formula	space group	theory	result
C19H13ClF2N2O2	P-1	r²SCAN+rVV10	average Bader volume of C 9.8 Å3; average Bader volume of H 5.9 Å3; average Bader volume of O 14.8 Å3; average Bader volume of N 15.3 Å3; average Bader volume of Cl 29.4 Å3; average Bader volume of F 15.6 Å3
half-Heusler BiDyPd	-	r²SCAN	average Bader volume of Dy 17.8 Å3; average Bader volume of Pd 23.4 Å3; average Bader volume of Bi 32.9 Å3
AlGaGeMg	Pm	r²SCAN	average Bader volume of Mg 6.4 Å3; average Bader volume of Ga 23.7 Å3; average Bader volume of Al 14.8 Å3; average Bader volume of Ge 29.0 Å3
Na5PS4F2	Amm2	r²SCAN	average Bader volume of Na 9.4 Å3; average Bader volume of P 10.3 Å3; average Bader volume of S 34.7 Å3; average Bader volume of F 19.4 Å3
C13H13ClN4O	P-1	r²SCAN+rVV10	average Bader volume of C 9.2 Å3; average Bader volume of H 5.8 Å3; average Bader volume of O 17.8 Å3; average Bader volume of N 14.1 Å3; average Bader volume of Cl 28.2 Å3
Ni2SbSr5	I4/mcm	r²SCAN	average Bader volume of Sr 24.9 Å3; average Bader volume of Ni 37.5 Å3; average Bader volume of Sb 59.5 Å3
Cu4Au4Zn	I4/mmm	r²SCAN	average Bader volume of Cu 11.5 Å3; average Bader volume of Au 18.3 Å3; average Bader volume of Zn 11.2 Å3
Al3La2PdZn4	P-4m2	r²SCAN	average Bader volume of La 23.1 Å3; average Bader volume of Pd 22.2 Å3; average Bader volume of Zn 21.3 Å3; average Bader volume of Al 14.9 Å3
Rh2HfAl	Fm-3m	r²SCAN	average Bader volume of Rh 20.9 Å3; average Bader volume of Hf 12.1 Å3; average Bader volume of Al 7.6 Å3
Ce2Ge3O9	P-1	r²SCAN+U	average Bader volume of Ce 17.5 Å3; average Bader volume of Ge 6.9 Å3; average Bader volume of O 13.0 Å3
Ag2OsSc8	C2/m	r²SCAN	average Bader volume of Sc 14.1 Å3; average Bader volume of Os 45.5 Å3; average Bader volume of Ag 39.2 Å3
ordered Ba0.375Ca0.625	Cmmm	r²SCAN	average Bader volume of Ba 45.5 Å3; average Bader volume of Ca 54.6 Å3